First-principles data

Crystal & Space group & Case & Functional & Elastic tensor component C$_{33}$ [GPa] & Elastic tensor component C$_{44}$ [GPa] & ν$_{VRH}$ & v$_L$ (polycrystal) [km s⁻¹] & v$_t$ (polycrystal) [km s⁻¹] & Elastic Debye temperature θ$_D$ [K] \\
\hline
In$_3$Mg & P4/mmm & started as P4/mmm & PBE & 52.67 & 10.05 & 0.370 & 2.889 & 1.312 & 149.3 \\